Calculated properties

| crystal | symmetry | system | method | result |
|---|---|---|---|---|
| SiC | P3m1 | +2% uniaxial strain along [1-100], other dimensions held | Vashishta (force field) | strain-induced change in total energy 4.975 meV atom⁻¹; axial stress under uniaxial loading (tensile positive) 7.563 GPa |
| CdCu2SeSnTe3 | Cm | -1% uniaxial strain along [100] | MACE-MPA-0 (machine-learned potential) | strain-induced change in total energy 0.398 meV atom⁻¹; axial stress under uniaxial loading (tensile positive) -0.428 GPa |
| AuC2GeHf4 | P-6m2 | +1.5% biaxial strain in the (0001) plane | PET-OMat-S (machine-learned potential) | strain-induced change in total energy 5.756 meV atom⁻¹; average in-plane stress (tensile positive) 3.799 GPa |
| MgPbSe4Sn2 | P2/m | +3.6% shear strain between [100] and [010] | r2SCAN | strain-induced change in total energy 2.988 meV atom⁻¹; shearing stress (τ) 1.018 GPa |
| Pb5Se6Sn | P-3m1 | +3% uniaxial strain along [0001], other dimensions held | PET-OMAD-S (machine-learned potential) | strain-induced change in total energy 4.845 meV atom⁻¹; axial stress under uniaxial loading (tensile positive) 1.827 GPa |
| Ca2Ge3InIr4 | P-4m2 | -3.6% uniaxial strain along [001], other dimensions held | HSE06 | strain-induced change in total energy 15.39 meV atom⁻¹; axial stress under uniaxial loading (tensile positive) -7.992 GPa |
| alpha-elemental iron | - | +3% biaxial strain in the (110) plane | MACE-MPA-0 (machine-learned potential) | strain-induced change in total energy 24.10 meV atom⁻¹; average in-plane stress (tensile positive) 10.21 GPa |
| Al8NbNi2 | Immm | +4.5% biaxial strain in the (100) plane | r2SCAN | strain-induced change in total energy 34.10 meV atom⁻¹; average in-plane stress (tensile positive) 7.732 GPa |
| AlCoU | P-62m | +1.5% biaxial strain in the (0001) plane | PET-OMat-S (machine-learned potential) | strain-induced change in total energy 2.936 meV atom⁻¹; average in-plane stress (tensile positive) 1.828 GPa |
| In4Al2Sb3As3 | P-4m2 | -1.2% biaxial strain in the (001) plane | PBEsol | strain-induced change in total energy 1.976 meV atom⁻¹; average in-plane stress (tensile positive) -0.904 GPa |
| TiAl2 | I41/amd | +1.5% biaxial strain in the (001) plane | EAM (force field) | strain-induced change in total energy 3.535 meV atom⁻¹; average in-plane stress (tensile positive) 2.169 GPa |
| ε-Ti2N | P42/mnm | +3% shear strain between [110] and [001] | GFN1-xTB (tight binding) | strain-induced change in total energy 2.943 meV atom⁻¹; shearing stress (τ) 2.526 GPa |
| alpha-CF4 | C2/c | +1% biaxial strain in the (001) plane | r2SCAN+D3(BJ) | strain-induced change in total energy 0.110 meV atom⁻¹; average in-plane stress (tensile positive) 0.147 GPa |
| CaCuGe3Pd2Sr | P1 | +2% uniaxial strain along [001], other dimensions held | MACE-MPA-0 (machine-learned potential) | strain-induced change in total energy 2.940 meV atom⁻¹; axial stress under uniaxial loading (tensile positive) 2.223 GPa |
| Hg3Se2Te | Cmc21 | -3% uniaxial strain along [001] | GAM | strain-induced change in total energy 4.901 meV atom⁻¹; axial stress under uniaxial loading (tensile positive) -1.400 GPa |
| HfNbF6 | Fm-3m | -0.5% biaxial strain in the (111) plane | CHGNet 0.3.0 (machine-learned potential) | strain-induced change in total energy 0.060 meV atom⁻¹; average in-plane stress (tensile positive) -0.062 GPa |